First-principles data

crystal	system	method	remark	result
amorphous HfO2 with 6.7 OH per nm², carrying the product of O-H* + Ru(cymene)(chd) → O-Ru(cymene)(chd·H)*	reaction Ru(cymene)(chd·H)* + H2 → RuH(cymene)(chd·H)* + H* (with that H on an atom that held the fragment), 1.19 nm² cell	r2SCAN+rVV10	one patch of a glass that a learned potential made	Bader atomic charge of the O atom taking part in the reaction, at the transition state -1.17 e; Bader atomic charge of the Ru atom taking part in the reaction, at the transition state 0.76 e
a-SiO2 (4.1 OH/nm²)	reaction O-H* + GaCl3 → O-GaCl2* + HCl at a full inhibitor layer of (dimethylamino)trimethylsilane (bound by SiMe3(NMe2) + H* → SiC3H9* + C2H7N; 2.8 per nm²), surface cell area 1.45 nm²	r2SCAN+rVV10	includes a rearrangement of the surface; one patch of a glass that a learned potential made; the slab has a lower form	Bader atomic charge of the O atom taking part in the reaction, at the transition state -1.46 e; Bader atomic charge of the H atom taking part in the reaction, at the transition state 0.53 e; Bader atomic charge of the Ga atom taking part in the reaction, at the transition state 1.79 e; Bader atomic charge of the Cl atom taking part in the reaction, at the transition state -0.61 e